Simulation summary

According to rev-vdW-DF2, FeI2 (space group P-3m1, No. 164) has a volume of 30.4 Å³ per atom.
According to DFT-LDA, KRbSn2O3 (space group R-3m, No. 166) has a volume of 20.8 Å³ per atom.
According to MACE-MPA-0 (machine-learned potential), VCoSi (space group F-43m, No. 216) has a bulk modulus of 193 GPa.
According to GGA-PBE, AlB3Sb4 (space group P-43m) has an energy of mixing from BSb and AlSb in the F-43m structure of 176.6 meV/atom.
According to GGA-PBEsol, the (100) facet of CoNiB2 (space group Pmn2_1, No. 31) (7.4 Å film) has a mean distance to the nearest neighbour of 1.919 Å, a distance between the film's outermost nuclei of 5.887 Å and a shortest distance between two atoms of 1.773 Å.
According to r2SCAN meta-GGA, Fe12SnPbBi2 (space group P-6m2) has a computed band gap of 0.00 eV.
According to GGA-PBE, a sheet of In3Ga3S3TeSe2 (remark: doubtful: it includes the strain energy of another functional's geometry) has a formation energy of -0.50 eV per atom.
At the GGA-PBE level, the (110) surface of CsCl (space group Pm-3m) (14.0 Å film) shows an electron affinity of 0.88 eV.
According to GGA-PBEsol, S at the N position (S_N) in cubic AlN (space group F-43m, No. 216) (1 in 27) has a lattice constant a of 4.410 Å, a mean distance from the doped site to its 4 nearest neighbours of 2.206 Å and a change in volume per atom of 2.223 %.
According to GGA-PBE, a (111) film of ScIn3 (about 13 Å thick) has a work function of 4.03 eV.
At the GGA-PBE level, the (11-20) facet of Al2NP (space group R3m, No. 160) (3.5 Å film) shows a surface energy of 0.40 J/m².
According to r2SCAN meta-GGA, a neutral Ge monovacancy (V_Ge) (next to 4 Sn) in SnGe (space group P2_1/m, No. 11) (24-atom cell) has a density of states within about 0.4 eV of the Fermi level of 0.220 states/eV per atom.
According to r2SCAN meta-GGA, the (100) surface of NbWO4 (space group P-421m) (4.9 Å film) (remark: doubtful: it includes the strain energy of another functional's geometry) has a surface energy of 1.61 J/m².
According to GW (G0W0 from PBE), CaMgF4 (space group P4/mmm, No. 123) has a computed band gap of 9.70 eV.
At the WC level, Ge3Si3N8 (space group Cc, No. 9) shows a computed widest gap near the Fermi level of 3.034 eV and a computed gap between filled and empty levels of 3.034 eV.
According to HSE06@PBE, a sheet of BiSbS3 (space group P21/m) (2 layers) has an ionization energy of 6.14 eV.
At the PET-OMat-S (machine-learned potential) level, the (11-20) facet of CdZnSeTe (space group R3m, No. 160) (8.4 Å film) shows a surface energy of 0.11 J/m².
At the GGA-PBEsol level, the (11-20) facet of Cd2Zn3S3Te2 (space group R3m, No. 160) (4.1 Å film) shows an electron affinity of 3.30 eV.
According to r2SCAN meta-GGA, a neutral Cr vacancy in CaCrF4 (space group I4/mcm) (24-atom cell) has a mean outward shift of the defect site's first shell of neighbours of 0.326 Å and a largest shift of a host atom of 0.937 Å.
According to GGA-PBEsol, the (101) facet of EuFe2As2 (space group I4/mmm, No. 139) (3.7 Å film) has a mean distance to the nearest neighbour of 2.418 Å, a distance between the film's outermost nuclei of 2.949 Å and a shortest distance between two atoms of 2.289 Å.
According to r2SCAN meta-GGA, a neutral Au monovacancy (V_Au) (8-fold site) in SrAu5 (space group P6/mmm, No. 191) (54-atom cell) has a density of states within about 0.4 eV of the Fermi level of 0.326 states/eV per atom.
According to PBE0@PBE, the (0001) surface of alpha-quartz BeF2 (space group P3121) (10.4 Å film) has an ionization energy of 11.94 eV.
According to GGA-PBEsol, MoNi (space group P4/nmm, No. 129) has a density of states within about 0.2 eV of the Fermi level of 1.264 states/eV per atom and a mean Fermi velocity of 2.120 10⁵ m/s.
According to PBE0@PBE, a sheet of HfZrS2Se2 (space group P2/m) (2 layers) has a computed smallest direct gap of 2.117 eV.
At the LAK level, a neutral Sb antisite on the Bi site (Sb_Bi) in Y4Bi3Sb (space group Pm-3m, No. 221) (32-atom cell) shows a computed gap between filled and empty levels of 0.000 eV.
At the SevenNet-l3i5 (machine-learned potential) level, ScInGa2O6 (space group R3, No. 146) shows a volume of 11.3 Å³ per atom.
At the r2SCAN+rVV10 level, a sheet of CuSn3O4 (space group Pmm2, No. 25) (1 layer) (remark: doubtful) shows a work function of 4.98 eV.
At the r2SCAN meta-GGA level, the (100) surface of TiNbGeSi3 (space group C2) (6.3 Å film) shows a mean distance to the nearest neighbour of 2.559 Å, a distance between the film's outermost nuclei of 4.448 Å and a shortest distance between two atoms of 2.518 Å.
According to MACE-MPA-0 (machine-learned potential), half-Heusler TiFeSb has a formation energy of -0.40 eV per atom.
At the GGA-PBE level, Al substituting for Si (site 3 of 4) in TiPdNi2Si4 (space group Pm) (25% Al) shows a density of states within about 0.4 eV of the Fermi level of 0.604 states/eV per atom.
According to SevenNet-0 (machine-learned potential), thiospinel CuTi2S4 has a formation energy of -1.18 eV per atom.
According to PET-MAD-S 1.6 (machine-learned potential), the (11-20) facet of Zn5SeTe4 (space group R3m, No. 160) (6.4 Å film) has a surface energy of 0.37 J/m².